Calculated properties

compound  symmetry  case  functional  result
CoPd  Cmcm  (111) surface  r2SCAN meta-GGA  work function φ 4.8 eV
Mn₃Fe  R3̄m  (011̄8) surface plane  r2SCAN meta-GGA  work function φ 4.2 eV
MnFe₄N₅  I4̄  -  r2SCAN meta-GGA  net magnetization 0.0 μB per atom
GdIBr  P6₃mc  -  r²SCAN+rVV10 fit to orders  spin-wave bandwidth (total-energy mapping method) 74 meV; Curie–Weiss temperature Θ_CW from exchange parameters fitted to magnetic orderings 712 K; mean-field estimate of the Curie point from J_ij fitted to spin-configuration energies 712 K
TiFeGe  P6̄2m  -  r2SCAN meta-GGA  formation energy from the elements -0.5 eV per atom
MgGeO₂(OH)₂  Pm  -  HSE06+D3  atomic volume 8 Å³ per atom
LaNiB  C2/m  -  r2SCAN meta-GGA  mass per unit volume 7.39 g/cm3; formation energy ΔE_cp relative to the most competing phases 174 meV per atom; atomisation energy per atom 5.18 eV per atom; D(E_F) 0.49 per eV per atom
InTaF₈  Fmm2  -  r²SCAN+rVV10  calculated E_g 5.8 eV
CuSc₂Te₂F₄  P4mm  -  r²SCAN+rVV10  net magnetization 0.0 μB per atom
Cr3Si-type Nb₃Si  -  -  r2SCAN meta-GGA  net magnetization 0.0 μB per atom
Fe2TiAl  Fm-3m  -  r2SCAN meta-GGA  atomic volume 12 Å³ per atom
La₂ZnO₂  I4/mmm  -  r2SCAN meta-GGA  mass per unit volume 5.69 g/cm3; formation energy ΔE_cp relative to the most competing phases 92 meV per atom; atomisation energy per atom 5.49 eV per atom; D(E_F) 0.50 per eV per atom